Compound, Case, Theory, Remark, Result
bare Ga2O3(010) in its β phase, "ordered monolayer of the sulfonic acid C12H26O3S (R-SO3H → RSO3* + H*, R = dodecyl, H* on a surface anion), molecular coverage 2.91 nm⁻², 2 per periodic cell", r²SCAN+rVV10 on rev-vdW-DF2 geometries, this kind of calculation missed its lab check; such changes were mostly too negative, coating-induced vacuum level shift without band bending -0.44 eV
4H-carborundum, "Mo interstitial (Mo_i), 4H polytype, charge +2, spin 1, about Cs symmetry, nucleus: C with 4 Si at 1.85 to 1.89 Å, 4.02 Å from the atom with the most spin, mean of 2 alike", PBEsol on HSE06 geometries, the ground state is unsure, A_iso(¹³C) 6.01 MHz; ¹³C anisotropic hyperfine parameter b (A∥ = a + 2b) 1.14 MHz; integrated spin magnetization in the atom's Voronoi volume 0.020 electrons
bare TiN(100), "N atom (bonded to H, and to Ti of the surface) of intact adsorbed NH, coverage 0.86 per nm²", r²SCAN+rVV10, a bond of the surface opens, d(N–H) 1.01 Å; N(adsorbate)-Ti(surface) bond distance 1.71 Å; z − z(top heavy atom of the adsorbate-free surface) 2.2 Å
hydroxylated α-Al2O3(0001) surface bearing 15.3 bridging OH per nm², "reaction O-H* + Pt(MeCp)Me3 → O-Pt(MeCp)Me2* + CH4 (first ligand exchange), 1.37 nm² supercell", r²SCAN+rVV10, -, "highest occupied level of the slab relative to the vacuum level before the reaction -5.57 eV; lowest unoccupied orbital energy of the unreacted slab on the vacuum scale -0.60 eV; E_HOMO − E_vac of the slab after the reaction step with any gaseous product removed -5.31 eV; lowest unoccupied eigenvalue of the final-state slab (E_vac = 0, any gas-phase product removed) -2.05 eV"
"alpha-cristobalite SiO2 (101) surface, single silanol coverage 4.9 /nm²", "reaction O-Ru(C5H5)* + H2O → O-Ru(OH)* + CpH (co-reactant's ligand exchange; following O-H* + RuCp2 → O-Ru(C5H5)* + CpH; the grafted Ru is bonded to one O and one OH of the surface), 1.63 nm² surface cell", ωB97M-V//r²SCAN+rVV10, r2SCAN+rVV10 missed its lab check on barriers; a lower path may exist; a spin crossing wasn't calculated; the product has a lower form, activation energy of the reverse reaction starting from an intermediate 0.56 eV
"I-covered Al(100) at a coverage of 6.3 I atoms/nm², starting from the clean surface", 1.27 nm² surface cell, r²SCAN+rVV10, "a rebuilt layer, which a real surface needn't reach; this method missed its lab check on level shifts", electronic work function 5.23 eV; change in work function from the unmodified surface 0.81 eV
"O-covered (0.6 per nm²) rearranged C54-TiSi2(001), starting from the bare surface", 1.57 nm² surface cell, r²SCAN+rVV10, "a rebuilt layer, which a real surface needn't reach", total number of ruptured back bonds in the cell 1
amorphous In2O3, "O atom (bonded to 4 In; 3.14 Å from the defect) at an O vacancy with one H 2.5 Å away (charge -1; as H on metal; the missing O was bonded to 3 In; the metals nearest to the vacant site are In at 1.7 Å, In at 2.0 Å, In at 2.5 Å, In at 3.3 Å and In at 4.0 Å)", HSE06 on r²SCAN geometries, "such values missed their lab check; a learned potential made the glass; it may ionize in a larger cell; metals trap two of the electrons, and in HSE06 such forms are almost never as stable as charge +1", ¹⁷O quadrupolar coupling constant C_Q 1.64 MHz
"third transition state (TS3) in the aqueous cleavage of the Si-Si bond of SiHF2-SiH3, a cluster model of silicon, by NH2O⁻", "3 further explicit waters, etchant at 1 mol/L, associative path; at this point: H transfer", ωB97M-V/SMD//B3LYP-D4, -, Si-Si WBO (bond to leaving group) 0.81; intrinsic atomic orbital (IAO) charge on the Si center 1.33 e; IAO charge on the leaving Si 0.18 e
the gas-phase protolysis InF3 + H2O2 → In(OOH)F2 + HF, -, r²SCAN-D4//ωB97X-D3(BJ), -, enthalpy of reaction at 298 K 19.7 kJ/mol
short-circuited capacitor of tetragonal P4mm BaTiO3 (001) between a SrO-terminated SrRuO3(001) bottom electrode and an Ag(001) top electrode, "17 cation planes thick, ending in TiO2, cubic perovskite SrRuO3 and fcc Ag strained to fit the film, abrupt single-domain model, polarized away from the top interface, reached by spontaneous reversal from the opposite polarity, planes counted from the interface that the polarization points away from", r²SCAN+rVV10, not checked against measurements, "avg. cation Bader charge, cation plane no. 7 2.29 e; avg. cation Bader charge, cation plane no. 8 1.56 e; avg. cation Bader charge, cation plane no. 9 2.29 e; avg. cation Bader charge, cation plane no. 10 1.56 e; avg. cation Bader charge, cation plane no. 11 2.28 e; avg. cation Bader charge, cation plane no. 12 1.56 e"
bare Mo(110), "band of the twist of CH2 bonded to two Mo and O (one mode per cell) at the reacting site after the step OMe* → H2C=O* + H* (earlier: OMe is adsorbed alone), 1.1 nm² cell", r²SCAN+rVV10, the product may have lower forms, contribution of the assigned motion to the band 70 %